Crystal & Case & Method & Remark & Quadrupole coupling C_Q of ¹⁷O [MHz] \\
\hline
non-crystalline InGaZnO$_4$ formed by cooling at 270 kelvin per picosecond & O atom (bonded to 2 In and 1 Zn; 2.46 Å from the defect) at an O vacancy holding one H (charge -1; as H on metal; the missing O was bonded to 2 In and 2 Ga; nearest metals Ga at 2.1 Å, In at 2.4 Å, Ga at 2.4 Å, In at 2.8 Å and In at 3.2 Å) & LAK on r2SCAN geometries & such values missed their lab check; a learned potential made the glass; it may ionize in a larger cell; metals trap two of the electrons, and in HSE06 such forms are almost never as stable as charge +1; includes a lasting rearrangement of the glass & 4.22 \\